Computed values

Q: What does r2SCAN on HSE06 geometries give for substitutional Li on the Ga site next to substitutional B on the Ga site in GaN (charge -1, spin 1/2, about C1 symmetry, nucleus: Ga with 4 N at 1.94 to 2.00 Å, 3.27 Å from the atom with the most spin) (remark: the sign means little, as η is near 1)?
A: The e²qQ/h for ⁶⁹Ga is 6.65 MHz.